crystal; case; functional; remark; effective U for charge state 0 [eV]
substitutional C on the Si site near the SiO₂/4H-SiC(11̄00) interface; 5.8 Å from interface 1 in a-SiO₂, coordinated by 4 O; DFT (r2SCAN); "one site in one model; includes a wider rearrangement of the stack; not converged with the cell's size; its depth differs with its charge; the same calculation in HSE06 missed its lab check"; 4.02